First-principles data

DFT-LDA predicts that Ca2IrRhSi2 (space group P2_1/m, monoclinic) (remark: doubtful: it includes the strain energy of another functional's geometry) has a heat of formation of -0.9 eV per atom. v2-sregTM predicts that the (010) CuP4 surface (space group P2_1/c, monoclinic) (4.8 Å thick film) has an E_vac − EF of 5.0 eV. DFT-LDA predicts that AuAg5Zn6 (space group Cmmm) (remark: doubtful: it includes the strain energy of another functional's geometry) has a heat of formation of -0.1 eV per atom. GGA-PBEsol predicts that the (110) beta-H3RbSi surface (14.0 Å thick film) has an electron affinity of 1.9 eV. HSE06 hybrid DFT gives lead substituting for aluminum in Al2AsGaP2 (space group I-4m2, tetragonal) (dopant: Pb, 25%) a computed largest spacing between adjacent energy levels near the Fermi level of 0.753 eV and a computed E_LUMO − E_HOMO of 0.000 eV. rVV10 gives AsS3Sc (space group P2_1/m, monoclinic) a hole effective mass (harmonic mean over directions) of 0.660 mₑ, a polycrystalline shear modulus in the Voigt-Reuss-Hill approximation of 19.14 GPa, a polycrystalline Young's modulus (Hill) of 49.21 GPa, a highest phonon frequency at q = 0 for the cell used in the calculation of 340.2 cm-1 and a polycrystalline Poisson's ratio ν (Hill average) of 0.285. GGA-PBEsol predicts that Pb3SeSnTe3 (space group P4mm, tetragonal) has a computed E_LUMO − E_HOMO of 0.044 eV. mBEEF gives a neutral platinum-on-tantalum antisite defect in PtRuTa2 (space group I4/mmm, tetragonal) (cell size N_atoms = 32) an average DOS within approximately ±0.4 eV of the Fermi level of 0.649 states/eV per atom. r2SCAN meta-GGA predicts that a neutral interstitial carbon atom in Hf5N6Zr (space group Cm, monoclinic) (36-site supercell, all Δμ = 0 relative to the elemental phases) has a formation energy E_f of 4.6 eV. r2SCAN meta-GGA gives the (110) Au2MgSn surface (space group Fm-3m, cubic) (7.1 Å thick film) (remark: doubtful) an average DOS within approximately ±0.2 eV of the Fermi level of 0.299 states/eV per atom. HSE06 hybrid DFT gives the (11-20) surface of AuSn2Sb (space group R-3m) (6.3 Å film) an average DOS within approximately ±0.2 eV of the Fermi level of 0.393 states/eV per atom. GGA-PBEsol predicts that the (001) Rb2SnSrTe4 surface (space group I-42m, tetragonal) (8.0 Å thick film) has an electron affinity of 4.2 eV. HSE06 hybrid DFT predicts that the (100) BaGa2Si2Sr2 surface (space group Immm, orthorhombic) (10.4 Å thick film) has an average DOS within approximately ±0.2 eV of the Fermi level of 0.572 states/eV per atom. DFT-LDA predicts that tin substituting for arsenic (next to 4 Al) in ordered Ga0.25Al0.75P0.25As0.75 (space group Amm2, orthorhombic) (1-in-18 replacement) has a computed largest spacing between adjacent energy levels near the Fermi level of 0.584 eV and a computed E_LUMO − E_HOMO of 0.000 eV. r2SCAN meta-GGA gives Fe7Ni6Pt (space group P4/mmm, tetragonal) (remark: doubtful: it includes the strain energy of another functional's geometry) a heat of formation of -0.1 eV per atom. r2SCAN+D3(BJ) gives a neutral Hf vacancy in Hf2Zr2NbS10 (space group P-3m1) (45-atom cell) an average outward movement of the atoms coordinating the defect site of -0.252 Å and a largest host-atom relaxation distance of 0.927 Å.